Calculated properties

* α-cristobalite SiO₂(101) with a single-silanol density of 4.9 nm⁻², band of the O-H stretch of OH bonded to Hf and Si (one mode per cell) at the reacting site before the step Hf-O-H* + GaMe3 → Hf-O-GaMe2* + CH4 (earlier: HfCl4 binds at O-H and loses Cl as HCl, then H2O replaces the grafted group's Cl with OH, releasing HCl (three times)), A_cell = 1.6 nm²: PBEsol (remark: such values missed their lab check in r2SCAN+rVV10) harmonic frequency 3541 1/cm